Simulation summary

[DFT (r2SCAN)] Th4UC5 [I4/m]: formation enthalpy = -0.4 eV/atom
[r²SCAN+rVV10] Cs2PbHgTe4 [I-42m]: formation enthalpy = -0.7 eV/atom
[r²SCAN+rVV10] Cs3Ru2Cl9 [P63/mmc]: formation enthalpy = -1.6 eV/atom
[r²SCANh] CsNaMoO4 [Cc]: formation enthalpy = -2.2 eV/atom